## KAgCaSeS (P-1)
GGA-PBEsol results
mean electron mass: 0.63 electron masses